Calculated properties

IrRe3 (Pm-3m, cubic) / r²SCAN-L / DOS near EF (about ±0.2 eV) 0.776 states/eV per atom / mean carrier speed at the Fermi energy 5.352 10⁵ m/s
TiTa2Si2C5 (P3m1, trigonal) / HSEsol / DOS near EF (about ±0.2 eV) 0.292 states/eV per atom / Voigt–Reuss–Hill shear modulus 95.70 GPa / Hill-averaged Young's modulus 250.7 GPa / C11 383.5 GPa / C12 133.4 GPa / C13 132.1 GPa
Sc4As3S (Cmmm), +2% biaxial strain in the (001) plane / MS-PBEl / DOS near EF (about ±0.2 eV) 0.232 states/eV per atom
WPtCd (P4/nmm, tetragonal), +3% biaxial strain in the (001) plane / SG4 / DOS near EF (about ±0.2 eV) 0.558 states/eV per atom / strain energy 31.37 meV/atom / average of the two in-plane principal stresses (tension taken as positive) 8.904 GPa